r2SCAN on HSE06 geometries predicts that the (Sr(Hf) + N(O)) complex in HfZrO4 in Pc (polar orthorhombic phase, Hf and Zr in alternate (001) planes, charge 0, spin 1/2, on the O site with 2 Hf and 1 Zr at a mean 2.11 Å, about C1 symmetry, nucleus: Hf with 7 O at 2.03 to 2.37 Å, 3.0 Å from the atom with the most spin) (remark: the isotropic part lacks core polarization) has an A_iso(¹⁷⁷Hf) of 10.8 MHz and a dipolar ¹⁷⁷Hf hyperfine coupling constant T (A∥ = a_iso + 2T) of 1.60 MHz. TASK predicts that substitutional N on an O site near the amorphous SiO2/amorphous InGaZnO4 interface (6.3 Å into the amorphous InGaZnO4 from interface 2) (remark: one site in one model; a metastable level in HSE06; the glass itself may hold the carrier; includes a wider rearrangement of the stack; an unsure charge correction; its depth differs with its charge; the same calculation in HSE06 missed its lab check) has an E(+4/+3) − E_V, with E_V of amorphous InGaZnO4 of 0.70 eV. r2SCAN+rVV10 predicts that the band of the symmetric C-H stretch of CH3 bonded to O (3 modes per cell) at the reacting site after the step O-H* + Si(nPr)(OMe)3 → O-Si(OMe)3* + C3H8 on amorphous SiO2 with 4.1 OH per nm² (1.5 nm² cell) (remark: such values missed their lab check in r2SCAN+rVV10; one small patch, and a learned potential made the glass; the product may have lower forms) has an intensity-weighted ⟨ν̃_harm⟩ of 3007 cm^-1, an anharmonicity-corrected wavenumber (Morse model) of 2878 cm^-1 and a harmonic wavenumber after deuteration (H → D) of 2154 cm^-1. LDA gives orthorhombic antipolar ZrO2 (space group No. 61, Pbca) containing germanium on 6.25% and tin on 6.25% of its cation sites (stress-free, one quasi-random Zr28Ge2Sn2O64 cell) (remark: not checked against measurements) an energy referenced to the polar Pca21 structure of 12.0 meV per formula unit. HSE06 gives the (Zn(Al) + Mg(Al)) complex in alpha-Al2O3 (charge -1, spin 1/2, about C1 symmetry, nucleus: O with 3 Al at 1.82 to 1.96 Å and 1 Mg at 2.09 Å, 2.73 Å from the atom with the most spin) (remark: HSE06, which gave the structure, may spread the hole too far) a smallest-magnitude principal value of the ¹⁷O hyperfine tensor of 2.51 MHz, a ¹⁷O principal hyperfine coupling constant (middle by magnitude) of 2.53 MHz, a ¹⁷O A-tensor eigenvalue of largest magnitude of -27.2 MHz and a core spin-polarisation contribution to A_iso(¹⁷O) of 8.12 MHz. HSE06 on r2SCAN+rVV10 geometries predicts that wurtzite ZnO with Na on 4.17% of the cation sites and In on 4.17% of the cation sites (stress-free, one quasi-random Zn44Na2In2O48 cell) (remark: this method missed its lab check) has a computed energy gap (counting any defect levels) of 2.4 eV. rev-vdW-DF2 predicts that the surface step Ru(chd)(CO)3* → Ru(CO)3* + chd* on the Ru(10-15) surface (chd: 1,3-cyclohexadiene) (remark: this method missed its lab check; the barrier may be far too high, as the path may not begin at the reactant's lowest pose; it probably has a faster way to split; DFT didn't follow the whole path) has an activation energy (E_a) relative to the adsorbed reactant state of 1.11 eV. HSE06 on r2SCAN geometries gives an In atom (bonded to 5 O; to 4 O without the defect; 2.59 Å from the defect) at interstitial H (charge +1; as a hydroxyl; nearest metals Zn at 2.4 Å, Zn at 2.4 Å, In at 2.6 Å, Ga at 2.7 Å and In at 2.9 Å) in amorphous In-Ga-Zn-O (In:Ga:Zn = 5:1:6) (remark: such values missed their lab check, which had only other elements; a learned potential made the glass) an indium-115 quadrupolar coupling C_Q of 304 MHz. r2SCAN+rVV10 predicts that the etch step (*Ge)GeF3 → *GeF + GeF2(g) (GeF2 leaving; once the site has reacted with 2 HF) on Ge(100)-(2×1), with one H on each dimer atom (1.28 nm² cell) has a μ_⊥(TS) − μ_⊥(initial surface) per cell, positive toward the vacuum of -0.18 e Å and a TS Hirshfeld charge (reacting F atom) of -0.21 e. PBEsol ΔSCF on r2SCAN+rVV10 geometries predicts that a Cl atom (in Cl2HSi; bonded to Si, and to Al of the surface) of reacted SiHCl3 (split into Cl2HSi (on Al) and Cl (on Al)) on bare Al(111) (coverage 0.91 per nm²) (remark: not checked against measurements; other products may be lower) has a Cl 2p3/2 BE shift (after adding the work function of the surface without adsorbates, reference: Cl attached to Si in SiHCl3 vapor) of -3.05 eV. r2SCAN with HSE06 band edges predicts that a Rh(B) center in cubic BN (in the growth that favours it most, with chemical potentials relative to the elements of 0 eV for Rh and -1.6 eV for B) (remark: not converged with the cell's size; an unsure finite-size correction; not checked against measurements) has a ΔE_f(q = +2) with the Fermi energy at the VBM of 5.72 eV and a ΔE_f(q = -3) with the Fermi energy at the VBM of 25.61 eV. HSE06//r2SCAN+rVV10 predicts that the removal of one surface atom as CCl(g) on diamond(111), with one H on each top C atom, after adsorbing 1.1 HCl per nm² (0.88 nm² cell) (remark: not checked against measurements; a rebuilt layer, which a real surface needn't reach; an upper bound) has a lowest removal energy found among the sites, with any ligands supplied by the surface of 10.16 eV. PBEsol ΔSCF on HSE06 geometries predicts that an As atom (bonded to 1 Ga at 2.48 Å, 1 As at 2.48 Å and 1 In at 2.63 Å; 1.4 Å from the defect's centre; 1.0 Å into the In0.5Ga0.5As from the interface) at an As dangling bond (backed by one As, one Ga and one In) with added F (charge -2; at the interface) in a stack of Al2O3 on As-terminated In0.5Ga0.5As(001) (remark: atoms' shifts narrowly missed their lab check; one small model of the interface; the alloy is an ordered stand-in; the passivant doesn't stay bonded at the defect; the defect has rebonded away from its first site) has an As 3d binding energy shift referenced to the average in the interior of defect-free In0.5Ga0.5As of -0.43 eV, a ΔE_init(As 3d) relative to the mean binding energy inside defect-free In0.5Ga0.5As of -0.41 eV and an As 3d CLS, final-state term (zero at the mean line inside defect-free In0.5Ga0.5As) of -0.02 eV. HSE06 gives the (Zn(Ga) + N(O)) complex in β-Ga2O3 (charge +2, spin 1, on the Ga site with 4 O at a mean 1.84 Å and the O site with 3 Ga at a mean 1.91 Å, about C1 symmetry, nucleus: Zn with 3 O at 1.85 to 1.91 Å and 1 N at 2.20 Å, part of the defect, 2.2 Å from the atom with the most spin) (remark: the ground state is unsure; the isotropic part lacks core polarization) an isotropic part of the zinc-67 hyperfine coupling of -6.01 MHz and a ⁶⁷Zn anisotropic hyperfine constant b (A∥ = a + 2b) of 2.79 MHz. PBEsol ΔSCF on r2SCAN+rVV10 geometries gives a Cl atom (bonded to Al; accepting an H bond from N, accepting 2 H bonds from O) of intact adsorbed AlMe2Cl on β-Si3N4(0001) slab terminated by 6.0 OH and 6.0 NH per square nanometer of surface (coverage 0.67 per nm²) (remark: its lab check passed, but had no case like this; the surface is metastable, as it has a lower form; a bond of the surface opens) a Cl 2p3/2 core-level binding energy (CLBE, from the surface's pre-adsorption vacuum level, aligned to one measured peak) of 203.86 eV. r2SCAN gives N on Si's site near the interface of pseudomorphic Si0.75Ge0.25 on Si(001) (2.4 Å into the Si from interface 1, at a site bonded to 4 Si) (remark: one site in one model; shallow levels aren't counted) a most stable defect charge state with the Fermi energy at the valence-band maximum of Si0.75Ge0.25 of 0.00 e and a favored charge state under n-type-limit conditions, E_F = E_C of Si0.75Ge0.25 of -1 e. r2SCAN+rVV10 gives the etch step *Ge + *OH + HBr(g) → *Ge-Br + H2O(g) (HBr turning OH into H2O; once the site has reacted with 1 HBr) on bare GeO2 rutile (110) (1.07 nm² cell) (remark: sensitive to the slab's thickness) a position of the slab's highest filled level prior to reaction, with the vacuum level set to zero of -7.97 eV, a lowest unoccupied level of the slab relative to the vacuum level before reaction of -5.82 eV and a μ_⊥(TS) − μ_⊥(initial surface) per cell, positive toward the vacuum of 0.11 e Å. PBEsol on HSE06 geometries predicts that the (H(i) + W(Hf)) complex in monoclinic HfO2 (charge -1, spin 1, about C1 symmetry, nucleus: O with 3 Hf at 2.07 to 2.16 Å and 1 W at 2.67 Å, 2.67 Å from the atom with the most spin) has a ¹⁷O hyperfine coupling (A_xx + A_yy + A_zz)/3 of -20.0 MHz, an A_dip(¹⁷O) (A∥ = A_iso + 2A_dip) of -3.18 MHz, a quadrupolar coupling constant χ of oxygen-17 of 0.34 MHz and a ∫(ρ↑ − ρ↓) dV over the atom's Voronoi cell of 0.067 electrons. RPBE//rev-vdW-DF2 gives Ir(100) with adsorbed CH3C(O)CHC(CH2)O (remark: the same calculation in rev-vdW-DF2 missed its lab check) a formation energy relative to CH4(g), H2O(g) and H2(g) of 6.43 eV. r2SCAN gives the (H(i) + Ta(Mo)) complex in molybdenite (MoS2) in P6_3/mmc (2H polytype, at the measured lattice, charge 0, C2v symmetry, local vibrational mode: the 4th highest of 4, mostly of atoms other than the defect's H, in a phonon gap) (remark: its lab check passed, but had no case like this) a harm. freq. of 247 cm^-1. PBEsol on HSE06 geometries predicts that an N vacancy (charge 0; spin moment 1 μB; 1.2 Å into the amorphous Si3N4 from the interface; nearest its centre are Si at 1.6 Å, Si at 1.8 Å and Si at 2.2 Å) in a stack of Si3N4 on Si(111) (remark: atoms' shifts narrowly missed their lab check; one small model of the interface) has a defect-induced initial-state Si 2p core-level shift for one atom 3.5 Å from the defect center of 0.08 eV, a defect-induced initial-state N 1s core-level shift for one atom 3.5 Å from the defect center of 0.03 eV, a defect-induced initial-state Si 2p core-level shift for one atom 3.7 Å from the defect center of -0.08 eV, an initial-state N 1s core-electron binding energy shift (ΔCEBE) induced by the defect on one atom lying 3.7 Å from its centre, the lower in value of 2 classes at that radius of 0.02 eV and a defect-induced N 1s XPS binding energy shift in the initial-state approximation for the one atom of the higher-valued of 2 types located 3.7 Å from the center of the defect of 0.10 eV. ωB97M(2) with measured sublimation enthalpies gives the reaction Cu(P(CH3)3)Cp(g) + 1/2 O2(g) + NH3(g) → Cu(s) + CpH(g) + P(CH3)3(g) + 1/2 N2(g) + H2O(g) (remark: the same calculation in ωB97M-V missed its lab check) a reaction enthalpy ΔH at T = 298 K of -1.66 eV. LAK on r2SCAN geometries gives an O atom (bonded to 1 In, 1 Ga and 1 Zn; 3.49 Å from the defect) at an O vacancy with one H 3.6 Å away (charge -1; as H on metal; the missing O was bonded to 3 In; the metals nearest to the vacant site are Ga at 1.7 Å, In at 1.7 Å, In at 2.3 Å, In at 3.1 Å and In at 3.1 Å) in amorphous In-Ga-Zn-O (In:Ga:Zn = 3:1:1) (remark: such values missed their lab check; a learned potential made the glass; it may ionize in a larger cell; metals trap two of the electrons, and in HSE06 such forms are almost never as stable as charge +1) a ¹⁷O QCC (C_Q) of 4.75 MHz. r2SCAN ΔSCF on HSE06 geometries gives an N atom (bonded to 1 N at 1.65 Å, 2 Si at 1.75 to 1.86 Å and 1 Ga at 2.10 Å; 3.4 Å from the defect's centre; 1.3 Å into the amorphous Si3N4 from the interface at the metal face (0001) of Al0.25Ga0.75N) at an N dangling bond (backed by two Si and one Al) with Se in place of the N (charge +2; 1.4 Å into the amorphous Si3N4 from the interface at the metal face (0001) of Al0.25Ga0.75N) in a stack of Si3N4 on polar-face Al0.25Ga0.75N (remark: atoms' shifts narrowly missed their lab check; one small model of the interface; includes a wider rearrangement of the stack; its carriers may lie in a trap of the stack's own; a bond of the stack has broken; a final state kept from drawing electrons into an empty level; includes this model's interface dipole) a N 1s binding energy shift referenced to the average in the interior of defect-free Al0.25Ga0.75N of 2.59 eV. harmonic transition-state theory on rev-vdW-DF2 predicts that the conversion of adsorbed Rh(acac)3 into adsorbed Rh(acac)2 plus adsorbed acac on Rh(111) covered beforehand with 0.6 acac per nm² (1.57 nm² cell, acac: acetylacetonate) (remark: this method missed its lab check on clean surfaces' barriers; any barrier to entering the layer is left out; an earlier saddle may be higher; may be too fast, as any rise to the separated fragments isn't counted) has a log10 γ (reaction probability per gas-phase collision with the surface, no blocking by the layer, 300 °C) of -0.3. HSE06 gives the (F(i) + Li(Zn)) complex in InGaZnO4 in P2/m (Ga and Zn ordered in rows, charge -1, spin 1/2, about C1 symmetry, nucleus: F with 1 Li at 1.80 Å, 1 Ga at 1.87 Å and 1 Zn at 2.13 Å, part of the defect, 2.19 Å from the atom with the most spin) (remark: in a test radical the isotropic part was over 25% off the all-electron value) a Fermi contact hyperfine constant for ¹⁹F of 120 MHz and an axial component b of the fluorine-19 hyperfine interaction (A∥ = a_iso + 2b) of 131 MHz. PBEsol on r2SCAN geometries gives tantalum impurity atoms dissolved in Hf in P6_3/mmc (remark: the same calculation in r2SCAN missed its lab check on differences between solutes) an equilibrium activation energy for diffusion by the vacancy mechanism, relative to its most stable site of 3.27 eV. r2SCAN gives an O atom (bonded to 2 In and 1 Ga; 3.68 Å from the defect) at interstitial H (charge -1; as H on metal; nearest metals In at 1.7 Å, In at 2.3 Å, Ga at 3.0 Å, In at 3.1 Å and Ga at 3.1 Å) in amorphous In-Ga-O with In:Ga = 1:2 (remark: such values missed their lab check; a learned potential made the glass; usually not the lowest form at this charge) a ¹⁷O QCC (C_Q) of 4.03 MHz and a η (EFG) of 0.28. r2SCAN gives an O atom (bonded to 2 Ga and 1 Zn; 3.00 Å from the defect) at interstitial H (charge +1; as a hydroxyl; nearest metals Ga at 2.4 Å, Ga at 2.4 Å, Ga at 2.7 Å, In at 3.1 Å and Ga at 3.1 Å) in amorphous In-Ga-Zn oxide (In:Ga:Zn = 1:4:1) (remark: such values missed their lab check; a learned potential made the glass) a ¹⁷O QCC (C_Q) of 5.68 MHz and a η (EFG) of 0.41. PBEsol on HSE06 geometries predicts that a Ru(Zr) center in m-ZrO2 (charge +1, spin 3/2, about C1 symmetry, nucleus: Zr with 7 O at 2.05 to 2.33 Å, 3.37 Å from the atom with the most spin) (remark: not checked against measurements) has a quadrupolar coupling constant of ⁹¹Zr of -29.7 MHz. PBEsol ΔSCF on HSE06 geometries predicts that a Si atom (bonded to 3 O at 1.61 to 1.63 Å and 1 Si at 2.49 Å; 1.4 Å from the defect's centre; 4.6 Å into the amorphous SiO2 from the interface) at an O vacancy (charge 0; 3.9 Å into the amorphous SiO2 from the interface) in a stack of SiO2/4H-SiC(11-20) (remark: atoms' shifts narrowly missed their lab check; one small model of the interface; the frozen core made Si's shifts 12% too large in test molecules; includes this model's interface dipole) has a ΔE_B(Si 2p) relative to the mean E_B inside the 4H-SiC without the defect of 1.80 eV, an initial-state Si 2p CLS vs. the mean line of the defect-free 4H-SiC interior of 0.70 eV and a final-state shift ΔE_final(Si 2p) vs. the mean line inside defect-free 4H-SiC of 1.10 eV. r2SCAN predicts that SiC in F-43m (in shear on (001) along [110], other stresses relaxed) (remark: on a k-mesh that may miss the band edges) has a computed E_g at 17.5% strain in shear of 0.30 eV, a computed E_g at 21% strain in shear of 0.04 eV, a computed E_g at 24.5% strain in shear of 0.00 eV, a computed E_g at 28% strain in shear of 0.00 eV, a computed E_g at 28.5% strain in shear of 0.00 eV and a computed E_g at 28.9% strain in shear of 0.00 eV.